First-principles data

γ-TaNO by TASK -> CBM effective mass 1.17 m_0
P4SeO7 (P-1), at 6 GPa by TASK -> CBM effective mass 0.77 m_0